## Ga3Al4As2Sb5 (space group P1), Ge substituting for Al (site 3 of 4), 1 in 8
HSE06 results
remark: doubtful: it includes the strain energy of another functional's geometry
substitution energy: 1.6 eV

## In4Te2SeS (space group R3m), Cl substituting for Te (site 2 of 2), 1 in 8
r2SCAN+D3(BJ) results
substitution energy: 0.0 eV

## chrome carbide (space group Cmcm), vanadium replacing chromium (site 1 of 2), site fraction 1/18
PET-OMat-S (machine-learned potential) results
substitution energy: -0.5 eV

## AuBa2Ca (space group P4/mmm), copper replacing gold, site fraction 1/8
PBEsol results
substitution energy: 1.6 eV

## 4H-silicon carbide (space group P63mc), niobium replacing silicon (site 1 of 2), site fraction 1/16
PET-OMat-S (machine-learned potential) results
substitution energy: 2.6 eV

## LuPt2Si2 (space group P4/nmm), hafnium replacing lutetium, site fraction 1/8
HSE06 results
remark: doubtful: it includes the strain energy of another functional's geometry
substitution energy: 1.2 eV

## B2FeNb2 (space group P4/mbm), ruthenium replacing iron, site fraction 1/6
r²SCAN results
substitution energy: -0.3 eV

## In2ScZr9 (space group P4/mmm), magnesium replacing indium, site fraction 1/8
r2SCAN+SOC results
remark: doubtful: it includes the strain energy of another functional's geometry
substitution energy: 1.3 eV

## WC-type zirconium monotelluride, chlorine replacing tellurium, site fraction 1/18
PET-MAD-S 1.6 (machine-learned potential) results
substitution energy: 0.6 eV

## BaCaIr2N2 (space group P-4m2), sodium replacing calcium, site fraction 1/4
PBEsol results
remark: doubtful
substitution energy: 2.6 eV

## defect chalcopyrite manganese gallium selenide, aluminum replacing manganese, site fraction 1/5
vdW-DF-cx results
remark: doubtful: it includes the strain energy of another functional's geometry
substitution energy: -0.7 eV

## Cs2ScTlI6 (space group R-3), Se substituting for I, 1 in 18
TPSS results
remark: doubtful: it includes the strain energy of another functional's geometry
substitution energy: 1.5 eV

## AsSSc2 (space group R-3m), lanthanum replacing scandium, site fraction 1/14
PET-MAD-S 1.6 (machine-learned potential) results
substitution energy: 0.1 eV

## IrNb6W (space group Amm2), vanadium replacing niobium (site 1 of 4), site fraction 1/24
PET-OMat-S (machine-learned potential) results
substitution energy: 0.2 eV

## cubic Laves phase Cr2Nb, copper replacing niobium, site fraction 1/8
PET-OMAD-S (machine-learned potential) results
substitution energy: 1.2 eV

## FeO8SbSr4 (space group Cmmm), nitrogen replacing oxygen (next to 1 Fe), site fraction 1/16
r2SCAN+rVV10 results
remark: not the ground state; doubtful: it includes the strain energy of another functional's geometry
substitution energy: 4.4 eV